- Nb-Rh-Au compound Nb6RhAu (Pm-3, cubic), Zr on the Nb site, 1 out of 24: HSE density of states within about 0.4 eV of the Fermi energy 0.700 states/eV per atom
- Ag6SnSb (P4/mmm), Ga substituting for Sn, 1 in 4: r2SCAN+SOC density of states within about 0.4 eV of the Fermi energy 0.279 states/eV per atom
- Pt-In compound Pt3In (I4/mmm, tetragonal), (100) slab, 8.1 Å slab: HSE calculated bandgap energy 0.00 eV; vs experiment: bulk Pt3In (Cu3Au type, Pm-3m): band gap = 0 eV (a metal, no gap)
- Sc8CS4 (R-3m), neutral Ar interstitial, 26-atom cell: r²SCAN maximum host-atom displacement 0.214 Å
- SnSi8C (P1), neutral Si vacancy (site 8 of 8), 30-atom cell: r²SCAN (remark: doubtful: the result may have an error that comes from the set-up or the analysis) average outward breathing displacement of the defect's nearest neighbours 0.344 Å
- Z phase (NbCrN), Cu on the Cr site, 1 out of 8: r2SCAN+rVV10 substitution energy 1.49 eV
- cubic cesium silver iron chloride (110) surface, 14.3 Å slab: HSEsol (remark: not the ground state) EA 5.10 eV
- La-Cu-Al compound LaCu2Al3 (P6/mmm, hexagonal), Ag on the Cu site, 1 out of 18: GGA-PBEsol density of states within about 0.4 eV of the Fermi energy 0.327 states/eV per atom
- hafnium iridium germanide HfIrGe (P63mc, hexagonal), neutral vacant Hf site, calculated in a cell of 36 atoms: GGA-PBEsol density of states within about 0.4 eV of the Fermi energy 0.613 states/eV per atom
- cadmium selenide (101) surface (P42/mnm, tetragonal), 11.2 Å slab: r2SCAN+D3(BJ)-ATM+SOC (remark: doubtful: it includes the strain energy of another functional's geometry) surface energy σ 0.43 J m⁻²
- ordered SnS0.5Se1.5 (P2/m, monoclinic), ultrathin sheet, layer count 1: rev-vdW-DF2 (remark: doubtful) EA 5.57 eV
- Ba-Zn-Bi compound Ba2ZnBi2 (C2/c, monoclinic), Sb on the Zn site, 1 out of 6: r²SCAN substitution energy 1.56 eV
- YH2Cl (11-20) surface (P6/mmm, hexagonal), 11.4 Å slab: HSE calculated E_g (direct) 2.280 eV
- PtPd3Ni4 (I4/mmm), (100) surface, 7.5 Å film: GGA-PBEsol surface energy σ 2.17 J m⁻²
- Mg-La-Sn compound MgLa9Sn2 (P4/mmm, tetragonal), neutral vacant Sn site, 24-site supercell, all Δμ = 0 relative to the elemental phases: GGA-PBEsol formation energy 3.87 eV
- calcium scandium selenide CaScSe2 (P4/nmm, tetragonal): GGA-PBEsol density of states within about 0.2 eV of the Fermi energy 0.345 states/eV per atom, G_Hill 41.85 GPa, Hill Young's modulus E_H 104.0 GPa, C11 123.0 GPa, C12 65.87 GPa, C13 18.28 GPa
- niobium tungsten molybdenum sulfide NbW2MoS8 (P1, triclinic), Ta on the W site (site 1 of 2), 1 out of 6: rVV10 density of states within about 0.4 eV of the Fermi energy 0.350 states/eV per atom
- NaSO2Br (010) surface (P21/m, monoclinic), 8.2 Å slab: DFT-LDA calculated E_g (direct) 1.406 eV
- Zr-Ru-Ga compound Zr3Ru4Ga (C2/m, monoclinic): r2SCAN+rVV10 density of states within about 0.4 eV of the Fermi energy 0.383 states/eV per atom
- 2H-tantalum disulfide, P on the S site, 1 out of 16: HSE06+D3(BJ) (remark: doubtful: the cells may differ in a second way, such as a distortion that only some of them made, so their differences needn't come from the stated change) density of states within about 0.4 eV of the Fermi energy 0.475 states/eV per atom
- CrHfCN (Cm, monoclinic), Mn on the Cr site, 1 out of 8: r2SCAN+rVV10 (remark: doubtful) net magnetic moment of the simulation cell (spin only) 0.477 μ_B, maximum site-projected spin moment 3.103 μ_B
- Y5Ge3O (P63/mcm, hexagonal), Lu on the Y site (8-fold site), 1 out of 20: HSE (remark: doubtful: it includes the strain energy of another functional's geometry) substitution energy 0.06 eV
- Y-Rh-In compound Y2Rh2In (Immm, orthorhombic): r²SCAN density of states within about 0.2 eV of the Fermi energy 0.582 states/eV per atom
- BiSb2GaSe6, neutral Sb vacancy (5-fold site) in a sheet, 20-atom cell: DFT-LDA (remark: doubtful) ionization potential 5.53 eV